First-principles data

- tetragonal Sn2Rh2Mg [P4/mbm]: r²SCAN permittivity at 633 nm (ε1) 2.5, permittivity at 633 nm (ε2) 18
- NaLi2Rh3O6 [C2/m]: r2SCAN shifted to the HSE06 gap onset of direct absorption at 1 per μm 3.28 eV, computed onset above band gap 0.07 eV, onset of direct absorption at 10 per μm 3.54 eV, direct absorption at 589 nm 0.00 per μm, efficiency of an ideal solar cell 0.5 μm thick by direct absorption 2.3 %
- monoclinic Pb2RbIO6 [P21/c]: r²SCAN mean Bader charge (Rb) 0.86 e, mean Bader charge (Pb) 1.42 e, mean Bader charge (I) 3.58 e, mean Bader charge (O) -1.21 e
- tetragonal Ga2BaPo4 [I422]: r2SCAN+rVV10 electrons per atom (filled shells, Ba 5p) 6.0, band centre from the valence band top (filled shells, Ba 5p) -13.60 eV, electrons per atom (filled shells, Ga 4s) 1.2, band centre from the valence band top (filled shells, Ga 4s) -6.28 eV, electrons per atom (filled shells, Ga 4p) 1.8, band centre from the valence band top (filled shells, Ga 4p) -4.40 eV